Simulation summary

HSE gives the In₆Ga₂Bi(010) surface in C2/m, No. 12 (9.4 Å film) a work function Φ of 3.98 eV.

r²SCAN gives the Ag₄Cu(001) surface in C2/m, No. 12 (11.4 Å film) (remark: doubtful: the k-mesh, or the interpolation on it, may be too coarse) a work function Φ of 4.13 eV.

HSE predicts that the Sn₃Te(110) surface in P4/mmm, No. 123 (9.2 Å film) has a work function Φ of 3.92 eV.

r²SCAN predicts that the EuZn₂Sn₂(100) surface in P4/nmm, No. 129 (9.1 Å film) has a work function Φ of 3.88 eV.

GGA-PBEsol predicts that the Ti₂Ta₂Zn(001) surface in Fmmm, No. 69 (11.0 Å film) has a work function Φ of 4.97 eV.

GGA-PBEsol predicts that the perovskite rubidium copper trifluoride(100) surface in I4/mcm, No. 140 (11.8 Å film) has a work function Φ of 6.04 eV.

r²SCAN gives a (110) thin film of Nb₂WMo (about 9 Å thick, with Ta for the outermost Mo) a work function Φ of 4.72 eV.

HSE gives the YAgAl₄Ge₂(112̄0) surface in R3̄m, No. 166 (10.5 Å film) a work function Φ of 4.31 eV.

r²SCAN predicts that the NbFeIrAl(110) surface in F4̄3m, No. 216 (4.3 Å film) has a work function Φ of 4.52 eV.

HSE predicts that a (001) thin film of Ti₃Ni (about 8 Å thick, with Fe for the outermost Ni) has a work function Φ of 4.21 eV.

GGA-PBEsol gives the Pd₈Au₂Te(110) surface in C2/m, No. 12 (7.8 Å film) a work function Φ of 4.95 eV.

r²SCAN predicts that the Sc₂Co₂Si(100) surface in Immm, No. 71 (7.5 Å film) has a work function Φ of 3.73 eV.

r²SCAN+rVV10 predicts that the (110) surface of WCr8 in I4/mmm (12.1 Å film) has a work function Φ of 4.94 eV.

GGA-PBEsol gives the Au₄In₂Sb(101̄1) surface in R3̄m, No. 166 (9.3 Å film) (remark: doubtful: the cells may differ in a second way, such as a distortion that only some of them made, so their differences needn't come from the stated change) a work function Φ of 4.58 eV.

r²SCAN predicts that the PtCu₂Al(110) surface in F4̄3m, No. 216 (4.2 Å film) has a work function Φ of 4.77 eV.

mTASK predicts that the (101) surface of Nb4NiAs in P4/mcc (7.8 Å film) has a work function Φ of 3.36 eV.